First-principles data

When an oxygen vacancy in a TiN(001)/a-Al$_2$O$_3$/TiN(001) electrode stack (interface 1, 2.2 Å from the electrode's outermost plane, site bonded to 3 Al and 1 Ti, 8.6×10¹³ /cm²) is calculated with LAK (remark: one site in one model; includes a wider rearrangement of the stack; not checked against measurements), the scavenging energy to move this site's O into the electrode (negative if favourable) (on an inner site of the electrode's N, which is pushed towards the interface or into it) is 6.28 eV.